Computed values

According to r2SCAN meta-GGA, rhombohedral CaSb<sub>2</sub>SnO<sub>6</sub> (R3, no. 146) has a theoretical smallest direct gap of 3.891 eV.

At the r²SCAN+rVV10+SOC level, ordered In$_{0.5}$Ga$_{0.25}$Al$_{0.25}$Sb (I-42m) shows a theoretical smallest direct gap of 0.263 eV.